| compound | symmetry | case | method | result |
|---|---|---|---|---|
| β1-trinickel silicide | - | - | rev-vdW-DF2 | density of states N(E) averaged over approximately E_F ± 0.4 eV 0.635 states/eV per atom |
| T′-La438 | - | tellurium at the nickel position (site 2 of 2), 1 in every 6 substituted | mTASK | density of states N(E) averaged over approximately E_F ± 0.4 eV 0.133 states/eV per atom; spin polarization near the Fermi level -22.76 %; cell spin magnetic moment 4.027 μB; largest local spin magnetic moment μ_spin 0.937 μB |
| Y5Ni2Bi | No. 69 | neutral bismuth monovacancy, 32 atoms/cell | HSE06 hybrid DFT | density of states N(E) averaged over approximately E_F ± 0.4 eV 0.770 states/eV per atom |
| 6H-BaFeO3 | - | lithium at the iron position (site 2 of 2), 1 in every 6 substituted | HSE06 hybrid DFT | density of states N(E) averaged over approximately E_F ± 0.4 eV 0.004 states/eV per atom; cell spin magnetic moment 17 μB; largest local spin magnetic moment μ_spin 3.944 μB |